Computed values

Al₃Ge₂Sb₂ (R3) by DFT-r2SCAN → magnetization M 0.00 μB per atom
Cd4ZnTe5 (R3m) by r²SCAN+rVV10 → shear modulus μ 15 GPa, E 40 GPa
NbSiAs (P4/nmm) by DFT-r2SCAN → magnetization M 0.00 μB per atom
AlWO₄ (C2/m) by r²SCAN+U+rVV10 → bulk elastic modulus 270 GPa